DFT results

hydrogenated a-Si containing 10 atomic percent hydrogen (represented by H12Si108), reaction Si-H + HF → Si-F + H2 of one molecule with one Si-H bond, at one representative 1.5 Å bond, attacked Si with bond lengths Si–H 1.50 Å and Si–Si 2.30, 2.30 and 2.36 Å, leaving H bonded to 1 Si by transition-state theory on r2SCAN+rVV10 (remark: not checked against measurements; a learned potential made the glass; may be several orders of magnitude too high; no tunnelling or back reaction) → log10 rate coefficient (s⁻¹, molecule already at the bond, 25 °C) -14.1
ZnInGaO4 (space group R3m), Si on Ga's site, ordered model, charge +1, no free-carrier scattering, 1e20 defects/cm³, 300 K, relaxation-time approximation by HSE06 (partly with r2SCAN force constants) + T-matrix and Boltzmann transport (remark: the same calculation in r2SCAN missed its lab check on dopants that give free carriers; the defect's scattering is probably a little low; the real, disordered material conducts heat much less well) → frequency below which phonons contribute 50% of κ_L 1.8 THz, MFP at the 50% point of the phonon thermal conductivity accumulation function 180 nm
O–Ca pair (neutral atoms, isolated), lowest state found, E(AB) − E(A) − E(B) by scalar-relativistic ωB97M-V (remark: not checked against measurements) → E_int at R = 0.8 Å 72.63 eV, E_int at R = 0.9 Å 40.92 eV, E_int at R = 1 Å 23.26 eV, E_int at R = 1.1 Å 13.02 eV, E_int at R = 1.2 Å 6.633 eV, E_int at R = 1.3 Å 2.364 eV
short-circuited TiC(111)/AlN(0001)/TiC(111) capacitor with a wurtzite film and C-terminated electrodes, t_FE = 8 cation layers, TiC (rock salt) strained to the FE, abrupt interfaces, single domain by RPBE on r2SCAN+rVV10 geometries (remark: the same calculation in HSE06 missed its lab check) → conduction-band offset from the electrode Fermi level (P away from the interface) 1.08 eV, n-type Schottky barrier with polarisation pointing towards the interface 3.56 eV, hole barrier Φ_h at the interface with negative bound polarization charge 3.32 eV, Φ_p (P pointing toward the interface) 0.84 eV
wurtzite AlN doped with 8.33% La on the cation sites, (0001)-oriented film at 0% biaxial strain, single Al44La4N48 special quasirandom structure by r²SCAN (remark: not checked against measurements) → v_L along c at constant D 9.77 km s⁻¹
rhombohedral YOF (space group R-3m), N in an interstitial position by HSE (remark: a lower state may be missing; the guest may have taken a host atom's site; the host's gap may be too narrow; this method missed its lab check) → ε(−1/−3) − E_v 4.11 eV, E_c − ε(−1/−3) 2.52 eV
otherwise H-passivated Si(001)-2×1 surface with non-rebonded SB steps, reaction Si2H6(g) → SiH3* + SiH3* (dissociative adsorption) at two neighbouring atoms of a step's edge (bare Si and bare Si), 4.73 nm² supercell by transition-state theory on HSE06-D3(BJ)//r2SCAN+rVV10 (remark: r2SCAN+rVV10 missed its lab check on barriers; a spin crossing wasn't calculated; its electronic state is in doubt) → base-10 logarithm of the rate constant (s⁻¹) at 800 °C, with the adsorbed state as the initial state 8.6, base-10 logarithm of the rate constant (s⁻¹) at 1000 °C, with the adsorbed state as the initial state 9.1
hydroxylated (-111)-oriented monoclinic HfO2 surface with 2.3 × 10¹⁴ terminal OH, 2.3 × 10¹⁴ bridging OH and 2.3 × 10¹⁴ H2O per cm², band of the scissor of OH2 bonded to Hf (3 modes per cell), 1.3 nm² surface cell by GGA-PBEsol (remark: not checked against measurements; rough, from few k-points) → in-plane infrared intensity I_x + I_y per cell 220 km/mol
Cu (space group Fm-3m), Ru-F pair (Ru on Cu's site and F on Cu's site), 108-site supercell, 2.26 Å apart, on lattice sites 2.53 Å apart, sharing 2 host neighbours by PBEsol on rescaled r2SCAN geometries (remark: the same calculation in r2SCAN missed its lab check on indium's pairs in Cu and Ag) → binding energy E_b (positive values indicate an attractive interaction) -0.180 eV
gaseous MoOClI, name: chloroiodooxomolybdenum by ωB97M-V//ωB97X-D3(BJ) (remark: spin-contaminated) → I 5p contribution to the hole orbital after ionisation without geometry relaxation 44 %, Mo 4d contribution to the hole orbital after ionisation without geometry relaxation 43 %, Cl 3p contribution to the hole orbital after ionisation without geometry relaxation 11 %, RMS radius of the vertically ionized orbital 2.0 Å
ScPtZn (space group Cmcm), r²SCAN geometry, a < c < b setting by HSE → ⟨v_F⟩ 7.61 ×10⁵ m/s
reaction SiO* → O* + Si* on Ru/Si-terminated CsCl-type RuSi(110) by harmonic transition-state theory on rev-vdW-DF2 (remark: this method missed its lab check on barriers) → 300 °C reverse rate constant per site at unit coverages, log10(k/s⁻¹) 8.9, log₁₀ of the surface reaction probability per collision from the gas phase at 300 °C 0.0
NbSi2 film grown by thermal ALD from sequential Nb(CH3)3Cl2 and SiH3CH3 exposures, in that order, on Si-terminated NbSi2(10-12), doses: 10 Pa for 2 s then 100 Pa for 10 s, with 5 s purges by a mean-field microkinetic model on RPBE//rev-vdW-DF2 (worse than guessing on published processes) (remark: this model missed its lab check; the model has no sink for the precursor's carbon, so any that stays limits growth; some by-products' volatility is assumed; saturation is unsure, as dense layers rebuild the surface; no growth of NbSi2, with solid Nb6C5 favoured; that may be false, as this functional puts deposition too far uphill) → net Nb GPC at 100 °C 0.00 atoms/nm², net Si GPC at 100 °C 0.00 atoms/nm², net Nb GPC at 200 °C 0.00 atoms/nm², net Si GPC at 200 °C 0.00 atoms/nm²
the gas-phase ion-pair formation e⁻ + BMe2(NEt2) → BMe2⁻ + NEt2⁺ (rearranged) + e⁻ by B2GP-PLYP-D3(BJ)//ωB97X-D3(BJ) (remark: not checked against measurements) → thermochemical threshold at 0 K 10.34 eV
rutile MgF2 (space group P4_2/mnm), Sn substituting for Mg by G₀W₀@r2SCAN + r2SCAN relaxation energies (remark: a charge may not be stable; the host's gap may be too narrow; not converged with the cell's size; not checked against measurements) → ε(+1/0) − E_v 5.98 eV
an extra Rb atom in amorphous Al2O3, Fermi level at mid-gap by DD-PBE0 on r2SCAN geometries (remark: not checked against measurements; a learned potential made the glass) → energetically favored charge state 1 e
gaseous HfO(OH)2, name: dihydroxooxohafnium by ωB97M-V without VV10//ωB97X-D3(BJ) (remark: not checked against measurements) → average static electronic dipole polarizability 7.09 Å3
OH-terminated α-quartz SiO2(0001) (geminal silanols, 9.7 OH/nm²), etch step (*O)2SiF2 + PF5(g) → (*O)SiF3 + *OPF4 (PF5 breaking the Si-O back bond), cell area 1.44 nm² by r2SCAN+rVV10 (remark: charges from the smooth valence density) → total Bader charge of the gas-derived atoms at the transition state -0.15 e, combined Bader charge of the atoms originally in the gas phase, with the products still adsorbed -0.15 e
bond scission in SiClCH3* yielding SiCH3* + Cl* on hexagonal MoSi2(10-11) terminated by Si atoms by rev-vdW-DF2 (remark: not checked against measurements) → ΔE_rxn (species adsorbed separately) -0.48 eV
amorphous Si3N4 with 4.3×10¹⁴ cm⁻² NH2 and 4.3×10¹⁴ cm⁻² NH, reaction N-H* + Hf(NMe2)4 → N-Hf(NMe2)3* + HNMe2 (Hf(NMe2)4 = tetrakis(dimethylamido)hafnium) at a full inhibitor layer of acetic acid (bound by AcOH + NH2* → C2H3O2* + NH3; 4.3 per nm²), less one molecule per cell,, surface cell area 1.16 nm² by ωB97M-V//r2SCAN+rVV10 (remark: not checked against measurements; its edge-sharing tetrahedra may be unusually reactive; one patch of a glass that a learned potential made; the slab has a lower form) → TS energy relative to separated reactants 0.02 eV, reaction barrier from the adsorbed state 1.27 eV, E_TS(inhibited) − E_TS(uninhibited), each at its best site 1.01 eV, reaction energy before product desorption, relative to the separated reactants -1.36 eV, reaction energy from the separated reactants to the separated products -1.01 eV
Ir (space group Fm-3m), mode I cleavage on (111), cut across the 2.22 Å interlayer gap by r²SCAN → decohesion stress at 1.4 Å opening without atomic relaxation 15.0 GPa, decohesion stress at 1.9 Å opening without atomic relaxation 6.81 GPa, decohesion stress at 2.6 Å opening without atomic relaxation 2.21 GPa, decohesion stress at 3.6 Å opening without atomic relaxation 0.46 GPa
initially bare Al(111), after adsorbing 3.6 I per nm², removal of one surface atom as AlI(g), 0.83 nm² cell by RPBE//r2SCAN+rVV10 (remark: not checked against measurements; an upper bound) → energy of removal at the most favourable site found, using surface ligands where any are needed 1.90 eV
loss of one H atom from adsorbed CH3CH to the surface, forming CH2CH* and H*, on Si-terminated TiSi2 (C54) (111) by harmonic transition-state theory on rev-vdW-DF2 (remark: this method missed its lab check on barriers) → lg(k_fwd/s⁻¹) at 200 °C 7.4, lg(k_fwd/s⁻¹) at 300 °C 8.3, lg(k_fwd/s⁻¹) at 400 °C 9.0, 300 °C reverse rate constant per site at unit coverages, log10(k/s⁻¹) 7.9
CH3NCH2/Mo(111) by r2SCAN+rVV10//rev-vdW-DF2 (remark: the same calculation in rev-vdW-DF2 missed its lab check on binding energies) → adsorption free energy in the harmonic approximation at 200 °C and 10 Pa -1.27 eV, adsorption free energy in the harmonic approximation at 300 °C and 10 Pa -1.01 eV, adsorption free energy in the harmonic approximation at 400 °C and 10 Pa -0.74 eV
reaction RhCp(CO)2* → RhCp(CO)* + CO* on Rh(211) by r2SCAN+rVV10//rev-vdW-DF2 (remark: the same calculation in rev-vdW-DF2 missed its lab check; a bond is so stretched that an adsorbate may be little more than its pieces; a lower path, on which other bonds change too, may exist; the barrier may be far too high, as the path may not begin at the reactant's lowest pose; it probably has a faster way to split; the slab's lower magnetic state isn't used) → forward activation barrier from the adsorbed reactant 0.71 eV
ZrO2:Al (Pca2₁, 6.25% cation-site substitution, 1.56% of O sites vacant for charge balance), ε = +1% (biaxial), (111) film, Zr30Al2O63 SQS supercell, uniform P reversal, oxygen moving across the cation planes via a Pbcm structure by HSE06 on r2SCAN+rVV10 geometries → calculated band gap (at the transition state) 4.90 eV
heterogeneous reaction WO2Cl2(gas) + 5 SiH4(gas) → WSi2(solid) + SiCl2(gas) + 2 SiO(gas) + 10 H2(gas) by r2SCAN+rVV10//rev-vdW-DF2 (remark: this method missed its lab check, putting depositions too far uphill) → electronic energy of reaction 2.80 eV, ΔG at 200 °C with each gas at 1 bar -1.46 eV, ΔG at 300 °C with each gas at 1 bar -2.26 eV, ΔG at 400 °C with each gas at 1 bar -3.08 eV
Rh_6 cluster on the clean distorted cubic TaN(100) surface, best structure from the search, no reaction with the substrate by GGA-PBEsol (remark: the same calculation in r2SCAN+rVV10 missed its lab check; rests on an intact structure that is metastable against reacting with the surface; a soft, vacancy-free slab, unlike the real crystal) → per-atom dissociation energy of the supported cluster into isolated adatoms 0.50 eV, per-atom energy with the bulk metal as zero 0.94 eV, energy released per atom on forming the adsorbed cluster from free gas-phase atoms (positive if exothermic) 5.74 eV, dissociation energy into adsorbed 4-atom and 2-atom clusters 1.12 eV, dissociation energy into adsorbed 3-atom and 3-atom clusters 1.20 eV
layered hexagonal (held flat) Al0.67Sc0.33N with Gd on 16.7% of the cation sites, stress-free, one quasi-random Al24Sc16Gd8N48 cell by r2SCAN+rVV10 (remark: not checked against measurements) → unit-cell parameter a 3.543 Å, c-axis lattice constant 4.520 Å
gas-phase DEA reaction TaCl4(NH2) + e⁻ → TaCl3(NH2) + Cl⁻ by PBE0-D3(BJ)//ωB97X-D3(BJ) (remark: not checked against measurements) → thermochemical threshold at 0 K 0.38 eV
gas-phase dissociative electron attachment e⁻ + B(vinyl)Cl2 → B(vinyl)Cl + Cl⁻ by B2GP-PLYP-D3(BJ)//ωB97X-D3(BJ) (remark: not checked against measurements) → thermochemical threshold at 0 K 1.63 eV
the reaction C2H6* → C2H5* + H* on Al-terminated Al3Ti(110) by r2SCAN+rVV10//rev-vdW-DF2 (remark: not checked against measurements) → ΔE_rxn (species adsorbed separately) 0.57 eV